formula, case, functional, remark, coverage-induced change in adsorption energy from the clean surface (positive if weaker) [eV]
Mo(N(CH3)2)4 adsorbed on Mo(110) precovered with 4.6 NH per nm², simulation cell of 1.75 nm² in the surface plane, RPBE//rev-vdW-DF2, the same calculation in rev-vdW-DF2 missed its lab check on clean surfaces; an adsorbed state may be short-lived, 0.96